RhRb3H6 [Fm-3m, cubic]; r2SCAN; volume 16 Å³/atom
HgLi2Br4 [I-42m, tetragonal], at 0.5 GPa; PBEsol+D3(BJ) (remark: without LO-TO splitting); highest zone-center phonon 361 cm-1